DFT (PBEsol) predicts that the (100) surface of YSc2N3 (yttrium scandium nitride) (Cmcm, no. 63) (11.4 Å film) has a surface energy of 1.6 J/m².
optB88-vdW gives the (001) surface of Ag2ClF2 (Fddd, no. 70) (7.1 Å film) a surface energy of 0.4 J/m².
TM predicts that the (100) surface of Mg-In compound Mg5In (Amm2, no. 38) (8.1 Å film) (remark: doubtful: it includes the strain energy of another functional's geometry) has a surface energy of 0.9 J/m².
WC gives the (100) surface of Ca-Pt-Al compound CaPtAl (Pnma, no. 62) (10.6 Å film) (remark: doubtful: it includes the strain energy of another functional's geometry) a surface energy of 1.5 J/m².
optB88-vdW predicts that the (100) surface of Ir2Pt (I4/mmm) (6.8 Å film) (remark: doubtful: it includes the strain energy of another functional's geometry) has a surface energy of 2.8 J/m².
DFT (PBEsol) predicts that the (100) surface of Rh-Pt-Ni compound RhPtNi2 (I-4m2, no. 119) (5.5 Å film) has a surface energy of 2.5 J/m².
MACE-MPA-0 (machine-learned potential) predicts that the (11-20) surface of Fe3CoNi3 (R3m) (6.2 Å film) has a surface energy of 2.4 J/m².
hybrid DFT (HSE06) gives the (100) surface of CaAg2SnS4 (calcium silver tin sulfide) (I-42m, no. 121) (9.2 Å film) a surface energy of 0.6 J/m².
HSE12s gives the (100) surface of V-Al compound V5Al (Cmmm, no. 65) (6.4 Å film) (remark: doubtful: it includes the strain energy of another functional's geometry) a surface energy of 2.9 J/m².
DFT (r2SCAN) gives the (001) surface of MoSi2O6 (C2/c, no. 15) (4.9 Å film) a surface energy of 2.0 J/m².
DFT (PBEsol) predicts that the (100) surface of Mn-Fe compound MnFe7 (Cmmm, no. 65) (6.9 Å film) (remark: doubtful) has a surface energy of 3.0 J/m².
DFT (r2SCAN) predicts that the (11-20) surface of KRhSe2 (potassium rhodium selenide) (R-3m, no. 166) (7.7 Å film) has a surface energy of 0.7 J/m².